DFT results

[r²SCAN] CuGa2AsTe2 in I-4m2: density = 5.74 g/cm3, energy above the lowest-energy combination of other phases = 17 meV per atom, cohesive energy = 3.19 eV per atom
[r²SCAN] SmNi₂Sb₂ in P4/nmm: density = 8.72 g/cm3, energy above the lowest-energy combination of other phases = 26 meV per atom, density of states at the Fermi energy = 0.39 per eV per atom
[r²SCAN] Ce₂Co₂Ge₂C in C2/m: density = 7.62 g/cm3, energy above the lowest-energy combination of other phases = -15 meV per atom, cohesive energy = 5.24 eV per atom, density of states at the Fermi energy = 0.74 per eV per atom
[r²SCAN] W₇Cr in R3̄m: density = 18.02 g/cm3, energy above the lowest-energy combination of other phases = 74 meV per atom, cohesive energy = 7.33 eV per atom, density of states at the Fermi energy = 0.42 per eV per atom
[rev-vdW-DF2] GaAsSe in Pnma: density = 5.00 g/cm3, energy above the lowest-energy combination of other phases = 25 meV per atom
[r²SCAN] AcNi₂Si₂ in C2/c: density = 7.64 g/cm3, energy above the lowest-energy combination of other phases = -12 meV per atom, cohesive energy = 5.15 eV per atom, density of states at the Fermi energy = 0.47 per eV per atom
[r2SCAN+rVV10] Cu2ZnGeTe3Se in Cm: density = 5.95 g/cm3, energy above the lowest-energy combination of other phases = 44 meV per atom, cohesive energy = 3.27 eV per atom, density of states at the Fermi energy = 0.02 per eV per atom
[optB86b-vdW] HfSe3 in P21/m: density = 7.37 g/cm3, energy above the lowest-energy combination of other phases = -25 meV per atom, density of states at the Fermi energy = 0.09 per eV per atom